| formula | symmetry | case | method | result |
|---|---|---|---|---|
| cubic PbTiO3 | Pm-3m, No. 221 | in the PbSnO3 lattice | r2SCAN meta-GGA | mean nearest-neighbor separation 2.209 Å; average of the 6 shortest interatomic distances from the Ti site 2.040 Å |
| wurtzite AlP | P63mc | on the lattice of GaP | DFT (PBE) | mean nearest-neighbor separation 2.382 Å; average of the 4 shortest interatomic distances from the Al site 2.385 Å |
| rock-salt SrS | Fm-3m, No. 225 | uniaxial strain ∥ [001]: +3%, transverse dimensions constant | r2SCAN meta-GGA | mean nearest-neighbor separation 3.022 Å; minimum distance from S to its nearest neighbors 3.022 Å; distance from S to its farthest first-shell neighbor 3.112 Å |
| tetragonal LaYAl2O6 | I-42m, No. 121 | biaxially strained by -3.6% in the (001) plane, cell otherwise fixed | DFT (PBEsol) | mean nearest-neighbor separation 1.950 Å; minimum distance from La to its nearest neighbors 2.446 Å; distance from La to its farthest first-shell neighbor 2.801 Å |
| rhombohedral BiScO3 | R3c, No. 161 | in the BiFeO3 lattice | r2SCAN meta-GGA | mean nearest-neighbor separation 2.084 Å; average of the 6 shortest interatomic distances from the Sc site 2.072 Å |
| La2NiTiO6 | P4/mmm | on the lattice of La2NiAlO6 | DFT (PBEsol) | mean nearest-neighbor separation 2.022 Å; average of the 6 shortest interatomic distances from the Ti site 1.890 Å |
| PbBe2Ge2 | P4/nmm | +4.5% uniaxial strain along [100], other dimensions held | DFT-LDA | mean nearest-neighbor separation 2.527 Å; minimum distance from Pb to its nearest neighbors 3.103 Å; distance from Pb to its farthest first-shell neighbor 3.374 Å |
| CdSb4Te7 | P-3m1 | on the lattice of GeSb4Te7 | rVV10 | mean nearest-neighbor separation 3.071 Å; average of the 6 shortest interatomic distances from the Cd site 3.061 Å |
| Zn3SSe2 | Cmc21 | -4.5% biaxial strain in the (100) plane, other dimensions held | r2SCAN meta-GGA | mean nearest-neighbor separation 2.304 Å; minimum distance from S to its nearest neighbors 2.265 Å; distance from S to its farthest first-shell neighbor 2.273 Å |
| rhombohedral ordered Na0.5Li0.5TaO3 | R32, No. 155 | uniaxial strain ∥ [1-100]: +4.5%, transverse dimensions constant | DFT (PBE) | mean nearest-neighbor separation 2.022 Å; minimum distance from O to its nearest neighbors 1.953 Å; distance from O to its farthest first-shell neighbor 2.413 Å |
| orthorhombic NiAl7 | Cmmm, No. 65 | uniaxial strain ∥ [100]: -3%, transverse dimensions constant | DFT (PBE) | mean nearest-neighbor separation 2.601 Å; minimum distance from Al to its nearest neighbors 2.545 Å; distance from Al to its farthest first-shell neighbor 3.115 Å |
| tetragonal BaPbSn2O6 | P4/mmm, No. 123 | in the BaPbTi2O6 lattice | r2SCAN meta-GGA | mean nearest-neighbor separation 2.150 Å; average of the 6 shortest interatomic distances from the Sn site 1.993 Å |
| cubic CoTi | Pm-3m, No. 221 | in the CoFe lattice | DFT (PBE) | mean nearest-neighbor separation 2.464 Å; average of the 8 shortest interatomic distances from the Ti site 2.464 Å |
| orthorhombic C | Fmmm, No. 69 | [010], [001] shear strain component = +3% | rVV10 | mean nearest-neighbor separation 1.426 Å; minimum distance from C to its nearest neighbors 1.426 Å; distance from C to its farthest first-shell neighbor 1.426 Å |
| trigonal ordered Ta0.5Nb0.5C | P-3m1, No. 164 | in the TaMoC2 lattice | DFT (PBEsol) | mean nearest-neighbor separation 2.220 Å; average of the 6 shortest interatomic distances from the Nb site 2.240 Å |
| P2Te3 | Pnma | -3% biaxial strain in the (100) plane, other dimensions held | PBE+D3(BJ) | mean nearest-neighbor separation 2.556 Å; minimum distance from Te to its nearest neighbors 2.533 Å; distance from Te to its farthest first-shell neighbor 2.966 Å |
| tetragonal LaPd2Ge2 | I4/mmm, No. 139 | in the CaPd2Ge2 lattice | DFT (PBEsol) | mean nearest-neighbor separation 2.636 Å; average of the 16 shortest interatomic distances from the La site 3.284 Å |
| rhombohedral LiAsO3 | R-3c, No. 167 | biaxially strained by +1.5% in the (0001) plane, cell otherwise fixed | DFT (PBEsol) | mean nearest-neighbor separation 1.762 Å; minimum distance from Li to its nearest neighbors 2.141 Å; distance from Li to its farthest first-shell neighbor 2.141 Å |
| tetragonal Sr2TiRuO6 | I4/m, No. 87 | in the Sr2HfRuO6 lattice | r2SCAN meta-GGA | mean nearest-neighbor separation 2.150 Å; average of the 6 shortest interatomic distances from the Ti site 1.995 Å |
| orthorhombic Cr2PBr2I | Pmm2, No. 25 | [100], [001] shear strain component = +3% | rev-vdW-DF2 | mean nearest-neighbor separation 2.488 Å; minimum distance from P to its nearest neighbors 2.332 Å; distance from P to its farthest first-shell neighbor 2.338 Å |
| monoclinic Ga2Al3NP4 | Cm, No. 8 | biaxially strained by -1.5% in the (100) plane, cell otherwise fixed | DFT (PBEsol) | mean nearest-neighbor separation 2.165 Å; minimum distance from N to its nearest neighbors 1.907 Å; distance from N to its farthest first-shell neighbor 2.026 Å |
| cubic MoCr2 | Fd-3m, No. 227 | in the TaCr2 lattice | DFT (PBE) | mean nearest-neighbor separation 2.595 Å; average of the 16 shortest interatomic distances from the Mo site 2.909 Å |
| Ba4Zn2AsPBi2 | Cm | +3% biaxial strain in the (001) plane, other dimensions held | DFT (PBE) | mean nearest-neighbor separation 2.958 Å; minimum distance from Bi to its nearest neighbors 2.952 Å; distance from Bi to its farthest first-shell neighbor 2.955 Å |
| GeSi5N8 | Pm | +4.5% shear strain between [010] and [001] | DFT (PBEsol) | mean nearest-neighbor separation 1.742 Å; minimum distance from N to its nearest neighbors 1.720 Å; distance from N to its farthest first-shell neighbor 1.833 Å |
| tetragonal Cu2HfVO4 | P4/mmm, No. 123 | in the Li2HfVO4 lattice | DFT (PBEsol) | mean nearest-neighbor separation 2.031 Å; average of the 6 shortest interatomic distances from the Cu site 2.091 Å |
| rhombohedral TiNbCN | R3m, No. 160 | [1-100], [0001] shear strain component = +1.12% | DFT (PBE) | mean nearest-neighbor separation 2.157 Å; minimum distance from Nb to its nearest neighbors 2.189 Å; distance from Nb to its farthest first-shell neighbor 2.242 Å |
| P | - | 2D slab, -1.6% equibiaxial in-plane strain | DFT (PBE) | mean nearest-neighbor separation 2.206 Å; height difference Δz between the highest and lowest atoms 2.117 Å; minimum distance from P to its nearest neighbors 2.206 Å; distance from P to its farthest first-shell neighbor 2.257 Å |
| tetragonal Ba2NbTiO6 | P4/mmm, No. 123 | [100], [001] shear strain component = +4.5% | DFT (PBEsol) | mean nearest-neighbor separation 2.169 Å; minimum distance from Ti to its nearest neighbors 2.008 Å; distance from Ti to its farthest first-shell neighbor 2.017 Å |
| tetragonal V2N | I41/amd, No. 141 | in the Mo2N lattice | DFT (PBEsol) | mean nearest-neighbor separation 1.915 Å; average of the 3 shortest interatomic distances from the V site 2.045 Å |
| rhombohedral HfNbCN | R3m, No. 160 | uniaxial strain ∥ [1-100]: +3%, transverse dimensions constant | r2SCAN meta-GGA | mean nearest-neighbor separation 2.251 Å; minimum distance from N to its nearest neighbors 2.278 Å; distance from N to its farthest first-shell neighbor 2.347 Å |
| 1T-HfSe2 | P-3m1, No. 164 | [11-20], [0001] shear strain component = +2.4% | PBE+D3(BJ) | mean nearest-neighbor separation 2.667 Å; minimum distance from Se to its nearest neighbors 2.667 Å; distance from Se to its farthest first-shell neighbor 2.671 Å |
| Sb2SeTe2 | - | 2D slab, uniaxially strained by +1% along a shortest lattice vector | DFT (PBEsol) | mean nearest-neighbor separation 2.932 Å; height difference Δz between the highest and lowest atoms 7.199 Å; minimum distance from Sb to its nearest neighbors 2.795 Å; distance from Sb to its farthest first-shell neighbor 3.137 Å; in-plane transverse strain -0.309 % |